DFT results

Task: estimate the hybrid DFT (HSE06) result for Cd on Si's site in 4H-SiC (P63mc) (4H polytype, hexagonal (h) Si site, charge +1, 3 unpaired electrons) (remark: its small supercell probably lowers the symmetry; from a small supercell, whose images affect the defect strongly).
Answer: on-site IFC of Cd (softest axis) 12.2 eV/Å², intermediate principal value of the onsite force-constant tensor Φii of the cadmium atom 12.9 eV/Å² and maximum principal value of the onsite force-constant tensor Φii of the cadmium atom 13.1 eV/Å²